Calculated properties

Within DD-PBE0 on HSE06 geometries, V(Si)-F(i) in diamond cubic Si [Fd-3m] (q = 0, S = 1/2, approximate Cs symmetry) is found to have a spin population summed over all F atoms of 0.04 electrons and a spin population summed over all Si atoms of 0.96 electrons.
Ge(Si)-F(i) in α-quartz SiO2 [P3221] (charge state 0, total spin 1/2, approximate point group C1) was studied in PBEsol on HSE06 geometries (remark: HSE06, which gave the structure, may spread the hole too far), where its spin population summed over all F atoms equals 0.27 electrons, its spin population summed over all Ge atoms equals -0.01 electrons, its spin population summed over all O atoms equals 0.74 electrons and its spin population summed over all Si atoms equals 0.00 electrons.